Computed values

When fluorine diffusion from below toward the Mo(100) surface (1.3 F atoms/nm², from its most stable site 2.15 to 4.3 Å deep to that up to 2.15 Å deep) is calculated with RPBE + harmonic transition-state theory on rescaled rev-vdW-DF2 geometries and vibrations (remark: not checked against measurements), the log₁₀[k(200 °C)/s⁻¹] is 10.0, the log₁₀[k(300 °C)/s⁻¹] is 10.5 and the log₁₀[k(400 °C)/s⁻¹] is 10.9.